Within HSEsol, Mg2ZnCdS4 (space group Cm) (remark: doubtful: it includes the strain energy of another functional's geometry) is found to have an energy relative to the composition-weighted average of MgCdS2 and MgZnS2 in their Cm forms of 2.100 meV atom⁻¹.